DFT results

## monoclinic hafnium oxide, nearest-neighbor v_Hf–S_O pair, charge -1, spin 1/2, on the O site with 3 Hf at a mean 2.08 Å, about C1 symmetry, nucleus: Hf with 6 O at 1.96 to 2.24 Å and 1 S at 2.77 Å, 2.77 Å from the atom with the most spin
HSE06 results
remark: this charge is never the stable one; the isotropic part lacks core polarization
smallest-magnitude principal value of the ¹⁷⁷Hf hyperfine tensor: 3.06 MHz
¹⁷⁷Hf principal hyperfine coupling constant (middle by magnitude): 3.92 MHz
principal component of A(¹⁷⁷Hf) with the largest absolute value: 5.12 MHz